Simulation summary

1. InGaAl8As4P6 in Pm: PBEsol E_form -0.45 eV per atom
2. ordered Ba0.5Sr0.5Tl2Te2 in No. 10: r2SCAN+rVV10 E_form -1.01 eV per atom